Computed values

Within ωB97X-D3(BJ), the transition state of the gas-phase silylation ScCp2Cl + SiH4 → Sc(SiH3)CpCl + CpH (along the singlet reaction coordinate) is found to have a Sc···C separation in the bond undergoing cleavage of 2.53 angstrom, a Mayer bond index of the breaking Sc···C bond of 1.15, a H···Si separation in the bond undergoing cleavage of 2.15 angstrom, a Mayer bond index of the breaking H···Si bond of 0.19, a Sc-Si distance (forming bond) of 2.72 angstrom and a Mayer bond order of the forming Sc-Si bond of 0.73. Within r²SCAN+rVV10, an isolated W adatom on Al(111) with 25% Ge in the top layer (remark: not checked against measurements; the adatom is metastable, as it's lower once it enters or rearranges the surface; it may sink or react before it hops; functionals disagree on its spin; the added element's arrangement is assumed) is found to have a lowest hopping diffusion barrier of 0.372 eV and an activation barrier for atomic exchange between the adatom and the surface layer of 0.029 eV. Within RPBE//r²SCAN+rVV10, the etch step SF6(g) → 2 F (each on 1 Si) + SF4 (near the surface, with no covalent bond to it), with the surface's Si-Si parted (SF6 breaking its S-F bond) on bare Si(111), with adatoms and rest atoms (2×2) (1.54 nm² cell) (remark: not checked against measurements) is found to have an activation energy from the adsorbed state of 0.21 eV, a transition-state energy relative to the separated reactants of 0.34 eV, a reverse barrier of 4.44 eV and an overall activation barrier (maximum energy increase from any state to a subsequent one) of 0.34 eV. Within HISS, oxygen on a lattice site neighboring beryllium on a lattice site in C (Fd-3m, No. 227) (spin magnetic moments of 1 and 0 μB in charge states +1 and 0, respectively) (remark: such values missed their lab check) is found to have a reorganisation energy λ for q = +1, starting at the q = 0 equilibrium geometry of 0.38 eV, a Huang–Rhys factor S for relaxation in charge state +1 from the geometry of charge state 0 of 3.5, an effective vibrational quantum ħΩ at charge +1 along the generalized coordinate Q between charge states +1 and 0 of 108 meV, a reorganisation energy λ for q = 0, starting at the q = +1 equilibrium geometry of 0.45 eV, a Huang–Rhys factor S for relaxation in charge state 0 from the geometry of charge state +1 of 3.5 and an effective vibrational quantum ħΩ at charge 0 along the generalized coordinate Q between charge states +1 and 0 of 128 meV.